Calculated properties

With HSE06 hybrid DFT, we obtain for the (0 1 0) surface of FeIr5 (space group Cm) (film 4.1 angstroms in thickness) a net magnetic moment μ of 0.74 μB/atom.
Calculations on Cr3Rh5 (space group Amm2) with optB86b-vdW (remark: doubtful: the run may have ended in a false, metastable or unconverged electronic or spin state) yield a net magnetic moment μ of 0.00 μB/atom.
Calculations on CsKOs2F12 (space group R-3m) with r²SCANh yield a net magnetic moment μ of 0.38 μB/atom.
Calculations on Fe6Pt2PdNi (space group P4mm) with DFT (PBEsol) yield a net magnetic moment μ of 1.79 μB/atom.
With DFT (PBEsol), we obtain for the (1 1 0) surface of B2 ScCo (film 13.0 angstroms in thickness) a net magnetic moment μ of 0.02 μB/atom.
Calculations on a 2D form of FeCuO (space group P4/nmm) (2L) with HSE06 hybrid DFT (remark: not the ground state) yield a net magnetic moment μ of 1.38 μB/atom.
With r2SCAN meta-GGA, we obtain for a (101)-oriented film of Pt3Ga (about 9 Å thick, with cobalt in place of the outermost platinum) a net magnetic moment μ of 0.54 μB/atom.
With r2SCAN meta-GGA, we obtain for SrMoF6 (space group C2) a net magnetic moment μ of 0.25 μB/atom.
With DFT (PBEsol), we obtain for the (010) surface of Fe2Pd6Au (space group Fmmm) (11.4 Å film) a net magnetic moment μ of 0.91 μB/atom.
With r²SCAN+rVV10, we obtain for the (010) surface of NaMn3O6 (space group C2/m) (16.9 Å film) a net magnetic moment μ of 0.91 μB/atom.
Calculations on the (1 1 0) surface of MnAuCuAl (space group F-43m) (film 8.6 angstroms in thickness) with DFT (PBEsol) yield a net magnetic moment μ of 1.02 μB/atom.
Calculations on Mn2FePtNi4Pd4 (space group P1) with WC yield a net magnetic moment μ of 1.23 μB/atom.